Computed values

VNb<sub>2</sub>CN<sub>2</sub> (I4mm, #107)
functional: LDA
remark: doubtful: it includes the strain energy of another functional's geometry
formation enthalpy: -1.07 eV per atom

CrLaKO<sub>3</sub> (C2, #5), +2.4% biaxial strain in the (001) plane
functional: PBEsol
calculated band gap E<sub>g</sub>: 0.16 eV

Ga<sub>2</sub>MoSc (Pmm2, #25), +2% biaxial strain in the (001) plane
functional: PBE
mean atomic volume: 17.8 Å³ per atom

AsCuS<sub>2</sub> (P3m1, #156)
functional: PBEsol
remark: doubtful
⟨ε<sub>∞</sub>⟩: 25.25
direction-averaged n(0): 5.025